compound & case & method & remark & result \\
\hline
(001)-oriented SrIrO$_3$/P4mm-PbZr$_{0.5}$Ti$_{0.5}$O$_3$/SrIrO$_3$ heterostructure with SrO-terminated electrodes under short-circuit boundary conditions & 17 cation planes thick, ending in (Zr,Ti)O2, ordered alloy, cubic perovskite SrIrO3 strained to fit the film, abrupt single-domain model & r²SCAN+rVV10 & not checked against measurements & out-of-plane strain in the film's middle (relative to the bulk at the same in-plane lattice) -1.4 %; mean out-of-plane polar cation-anion offset in the bulk 0.42 Å \\
Al(001)/P4mm-PbZr$_{0.5}$Ti$_{0.5}$O$_3$(001)/Al(001) junction in short circuit & 17 cation planes thick, ending in (Zr,Ti)O2, ordered alloy, fcc Al strained to fit the film, abrupt single-domain model & r²SCAN+rVV10 & not checked against measurements & out-of-plane strain in the film's middle (relative to the bulk at the same in-plane lattice) 0.7 %; mean out-of-plane polar cation-anion offset in the bulk 0.42 Å \\
short-circuited TiC(111)/Al$_{0.67}$Sc$_{0.33}$N(0001)/TiC(111) capacitor with a wurtzite film and Ti-terminated electrodes & thickness = 8 cation planes, lower-concentration cation in ordered zigzag chains, misfit strain applied to the rock-salt TiC electrodes, abrupt interfaces and a single domain assumed & r²SCAN+rVV10 & not checked against measurements; the electrode is strained by up to 7.1% & out-of-plane strain in the film's middle (relative to the bulk at the same in-plane lattice) -0.1 % \\
RhAl(001)/KNbO$_3$(001)/RhAl(001) capacitor (P4mm film, Rh-terminated electrodes) under short-circuit boundary conditions & t$_{FE}$ = 17 cation layers, NbO$_2$-terminated, RhAl (CsCl type) strained to the FE lattice, sharp interfaces, single domain & r²SCAN+rVV10 & not checked against measurements; the electrode is strained by up to 5.6% & out-of-plane strain in the film's middle (relative to the bulk at the same in-plane lattice) -0.5 % \\
a shorted capacitor of tetragonal (P4mm) BaTiO3 (001) between VO2-ended SrVO3(001) electrodes & 17 cation planes thick, ending in BaO, cubic perovskite SrVO3 strained to fit the film, abrupt single-domain model & r²SCAN+rVV10 & not checked against measurements & out-of-plane strain in the film's middle (relative to the bulk at the same in-plane lattice) -0.7 %; mean out-of-plane polar cation-anion offset in the bulk 0.14 Å \\
capacitor stack at 0 V (film: wurtzite GaN (0001), both electrodes: Ti (0001)) & 8 cation planes thick, hcp Ti strained to fit the film, single domain & r²SCAN+rVV10 & not checked against measurements; an electrode reconstructed; an interface reacted & out-of-plane strain in the film's middle (relative to the bulk at the same in-plane lattice) 0.1 % \\
a shorted capacitor of wurtzite Al0.67Sc0.33N (0001) between TiN(001) electrodes & 8 cation planes thick, ordered alloy with zigzag chains of the rarer cation, rock-salt TiN strained to fit the film, abrupt single-domain model & r²SCAN+rVV10 & not checked against measurements; the electrode is strained by up to 5.6% & out-of-plane strain in the film's middle (relative to the bulk at the same in-plane lattice) -0.8 % \\
short-circuited TaN(111)/ZnO(0001)/TaN(111) capacitor with a wurtzite film and Ta-terminated electrodes & slab spanning 8 cation planes, NaCl-structure TaN constrained to the film's in-plane lattice, one domain & r²SCAN+rVV10 & not checked against measurements; an interface reacted & out-of-plane strain in the film's middle (relative to the bulk at the same in-plane lattice) -0.1 % \\